crystal	symmetry	case	theory	remark	E_form [eV]
Ta2VPd9	P4/mmm	neutral palladium vacancy defect (site 3 of 4), 24-atom cell, from the pure elements	SevenNet-l3i5 (machine-learned potential)	not the ground state	1.91